DFT results

Q: What does DFT (r2SCAN) give for an O atom (bonded to 1 In and 2 Ga; 3.09 Å from the defect) at an O vacancy holding one H (charge -1; as H on metal; the missing O was bonded to 1 Ga and 3 Zn; nearest metals Ga at 1.7 Å, Zn at 1.8 Å, Zn at 2.1 Å, Ga at 3.7 Å and In at 3.7 Å) in low-density a-InGaZnO₄ (ρ = 4.75 g/cm³) (remark: not checked against measurements; a learned potential made the glass; it may ionize in a larger cell; metals trap two of the electrons, and in HSE06 such forms are almost never as stable as charge +1; without the cell's charged background, about 0.2 eV higher per unit of positive charge; with the core hole its sign may differ)?
A: The initial-state O 1s binding energy relative to the average for oxygen in the defect-free film is -0.13 eV and the initial-state O 1s core-level binding energy shift relative to the same atom in the defect-free structure is 0.17 eV.

Q: What does DFT (r2SCAN) give for an O atom (bonded to 4 Zn; 2.60 Å from the defect) at an O vacancy holding one H (charge -1; as H on metal; the missing O was bonded to 1 In and 3 Zn; nearest metals Zn at 1.9 Å, Zn at 2.0 Å, Zn at 2.1 Å, In at 2.1 Å and Zn at 3.0 Å) in amorphous InZnO_x (In/Zn = 1/3) (remark: not checked against measurements; a learned potential made the glass; it may ionize in a larger cell; metals trap two of the electrons, and in HSE06 such forms are almost never as stable as charge +1; without the cell's charged background, about 0.2 eV higher per unit of positive charge; with the core hole its sign may differ)?
A: The initial-state O 1s binding energy relative to the average for oxygen in the defect-free film is -0.17 eV and the initial-state O 1s core-level binding energy shift relative to the same atom in the defect-free structure is -0.35 eV.

Q: What does DFT (r2SCAN) give for an O atom (bonded to 3 In and 1 Ga; 3.63 Å from the defect) at interstitial H (charge +1; as a hydroxyl; nearest metals In at 2.7 Å, In at 2.8 Å, In at 2.8 Å, In at 3.0 Å and In at 3.0 Å) in amorphous InGaO_x (In/Ga = 3/1) (remark: not checked against measurements; a learned potential made the glass; includes a lasting rearrangement of the glass; without the cell's charged background, about 0.2 eV higher per unit of positive charge; with the core hole its sign may differ)?
A: The initial-state O 1s binding energy relative to the average for oxygen in the defect-free film is 0.15 eV and the initial-state O 1s core-level binding energy shift relative to the same atom in the defect-free structure is 0.28 eV.

Q: What does DFT (r2SCAN) give for an O atom (bonded to 2 In and 2 Ga; 3.56 Å from the defect) at interstitial H (charge -1; as H on metal; nearest metals Zn at 1.6 Å, In at 2.3 Å, In at 2.6 Å, Ga at 3.4 Å and In at 3.6 Å) in amorphous oxide with a metal composition of In:Ga:Zn = 2:2:1 (remark: not checked against measurements; a learned potential made the glass; usually not the lowest form at this charge; without the cell's charged background, about 0.2 eV higher per unit of positive charge; with the core hole its sign may differ)?
A: The initial-state O 1s binding energy relative to the average for oxygen in the defect-free film is -0.03 eV and the initial-state O 1s core-level binding energy shift relative to the same atom in the defect-free structure is -0.18 eV.

Task: estimate the DFT (r2SCAN) result for an O atom (bonded to 3 In and 1 Ga; 3.79 Å from the defect) at an O vacancy (charge +2; the missing O was bonded to 2 In and 2 Ga; nearest metals Ga at 2.2 Å, In at 2.3 Å, In at 2.5 Å, Ga at 2.8 Å and Zn at 3.3 Å) in amorphous oxide with a metal composition of In:Ga:Zn = 4:1:1 (remark: not checked against measurements; a learned potential made the glass; includes a lasting rearrangement of the glass; without the cell's charged background, about 0.2 eV higher per unit of positive charge; with the core hole its sign may differ).
Answer: initial-state O 1s binding energy relative to the average for oxygen in the defect-free film 0.55 eV and initial-state O 1s core-level binding energy shift relative to the same atom in the defect-free structure 0.25 eV

Q: What does DFT (r2SCAN) give for an O atom (bonded to 2 Ga and 2 Zn; 2.71 Å from the defect) at an O vacancy holding one H (charge +1; as H on metal; the missing O was bonded to 2 Ga and 1 Zn; nearest metals Zn at 1.9 Å, Ga at 2.1 Å, Ga at 2.2 Å, Ga at 3.2 Å and Zn at 3.2 Å) in amorphous GaZnO_x (Ga/Zn = 1/1) (remark: not checked against measurements; a learned potential made the glass; without the cell's charged background, about 0.2 eV higher per unit of positive charge; with the core hole its sign may differ)?
A: The initial-state O 1s binding energy relative to the average for oxygen in the defect-free film is 0.49 eV and the initial-state O 1s core-level binding energy shift relative to the same atom in the defect-free structure is -0.32 eV.

Task: estimate the DFT (r2SCAN) result for an O atom (bonded to 2 In and 1 Zn; 3.24 Å from the defect) at an O vacancy (charge 0; the missing O was bonded to 1 Ga and 3 Zn; nearest metals Zn at 1.5 Å, Ga at 1.5 Å, Zn at 2.0 Å, Zn at 2.3 Å and Zn at 3.4 Å) in amorphous oxide with a metal composition of In:Ga:Zn = 1:3:6 (remark: not checked against measurements; a learned potential made the glass; with the core hole its sign may differ).
Answer: initial-state O 1s binding energy relative to the average for oxygen in the defect-free film 0.02 eV and initial-state O 1s core-level binding energy shift relative to the same atom in the defect-free structure 0.23 eV

Task: estimate the DFT (r2SCAN) result for an O atom (bonded to 4 In; 3.30 Å from the defect) at interstitial H (charge +1; as a hydroxyl; nearest metals Zn at 2.3 Å, Zn at 2.5 Å, Zn at 2.5 Å, In at 2.6 Å and In at 2.7 Å) in amorphous oxide with a metal composition of In:Ga:Zn = 3:1:2 (remark: not checked against measurements; a learned potential made the glass; without the cell's charged background, about 0.2 eV higher per unit of positive charge; with the core hole its sign may differ).
Answer: initial-state O 1s binding energy relative to the average for oxygen in the defect-free film 0.32 eV and initial-state O 1s core-level binding energy shift relative to the same atom in the defect-free structure 0.03 eV

Q: What does DFT (r2SCAN) give for an O atom (bonded to 2 In and 1 Zn; 3.09 Å from the defect) at an O vacancy (charge 0; the missing O was bonded to 3 In and 2 Zn; nearest metals In at 1.5 Å, Zn at 2.2 Å, Zn at 2.3 Å, In at 2.6 Å and In at 2.6 Å) in amorphous InZnO_x (In/Zn = 1/5) (remark: not checked against measurements; a learned potential made the glass; with the core hole its sign may differ)?
A: The initial-state O 1s binding energy relative to the average for oxygen in the defect-free film is -0.24 eV and the initial-state O 1s core-level binding energy shift relative to the same atom in the defect-free structure is 0.33 eV.

Q: What does DFT (r2SCAN) give for an O atom (bonded to 3 In and 1 Zn; 3.23 Å from the defect) at an O vacancy (charge 0; the missing O was bonded to 2 In and 1 Zn; nearest metals In at 1.4 Å, In at 2.1 Å, Zn at 2.2 Å, In at 3.2 Å and Zn at 3.3 Å) in amorphous oxide with a metal composition of In:Ga:Zn = 5:1:3 (remark: not checked against measurements; a learned potential made the glass; with the core hole its sign may differ)?
A: The initial-state O 1s binding energy relative to the average for oxygen in the defect-free film is 0.75 eV and the initial-state O 1s core-level binding energy shift relative to the same atom in the defect-free structure is -0.30 eV.

Q: What does DFT (r2SCAN) give for an O atom (bonded to 1 In, 1 Ga and 2 Zn; to 2 In and 2 Zn without the defect; 3.72 Å from the defect) at an O vacancy (charge +2; the missing O was bonded to 2 In and 2 Zn; nearest metals In at 2.0 Å, Zn at 2.4 Å, In at 2.5 Å, Zn at 3.2 Å and Zn at 3.3 Å) in amorphous oxide with a metal composition of In:Ga:Zn = 1:1:2 (remark: not checked against measurements; a learned potential made the glass; includes a lasting rearrangement of the glass; without the cell's charged background, about 0.2 eV higher per unit of positive charge; with the core hole its sign may differ)?
A: The initial-state O 1s binding energy relative to the average for oxygen in the defect-free film is -0.24 eV and the initial-state O 1s core-level binding energy shift relative to the same atom in the defect-free structure is -0.28 eV.

Q: What does DFT (r2SCAN) give for an O atom (bonded to 2 In and 2 Ga; 2.36 Å from the defect) at an O vacancy holding two H (charge +2; as one H on metal and a hydroxyl; the missing O was bonded to 1 In, 1 Ga and 2 Zn; nearest metals Ga at 1.7 Å, Zn at 2.1 Å, Zn at 2.3 Å, In at 2.8 Å and Ga at 3.5 Å) in amorphous In-Ga-Zn oxide (In:Ga:Zn = 1:3:2) (remark: not checked against measurements; a learned potential made the glass; without the cell's charged background, about 0.2 eV higher per unit of positive charge; with the core hole its sign may differ)?
A: The initial-state O 1s binding energy relative to the average for oxygen in the defect-free film is 0.68 eV and the initial-state O 1s core-level binding energy shift relative to the same atom in the defect-free structure is 0.28 eV.

Task: estimate the DFT (r2SCAN) result for an O atom (bonded to 2 In and 1 Zn; 3.99 Å from the defect) at interstitial H (charge -1; as H on metal; nearest metals Zn at 1.7 Å, In at 2.0 Å, Ga at 2.7 Å, In at 3.2 Å and In at 3.3 Å) in amorphous oxide with a metal composition of In:Ga:Zn = 2:1:1 (remark: not checked against measurements; a learned potential made the glass; usually not the lowest form at this charge; without the cell's charged background, about 0.2 eV higher per unit of positive charge; with the core hole its sign may differ).
Answer: initial-state O 1s binding energy relative to the average for oxygen in the defect-free film -0.25 eV and initial-state O 1s core-level binding energy shift relative to the same atom in the defect-free structure -0.01 eV

Task: estimate the DFT (r2SCAN) result for an O atom (bonded to 3 In; 2.50 Å from the defect) at an O vacancy holding one H (charge -1; as H on metal; the missing O was bonded to 1 In, 1 Ga and 1 Zn; nearest metals Ga at 1.4 Å, In at 1.8 Å, Zn at 2.2 Å, In at 3.2 Å and Zn at 3.3 Å) in amorphous In-Ga-Zn oxide (In:Ga:Zn = 4:2:3) (remark: not checked against measurements; a learned potential made the glass; it may ionize in a larger cell; metals trap two of the electrons, and in HSE06 such forms are almost never as stable as charge +1; without the cell's charged background, about 0.2 eV higher per unit of positive charge; with the core hole its sign may differ).
Answer: initial-state O 1s binding energy relative to the average for oxygen in the defect-free film -0.10 eV and initial-state O 1s core-level binding energy shift relative to the same atom in the defect-free structure -0.05 eV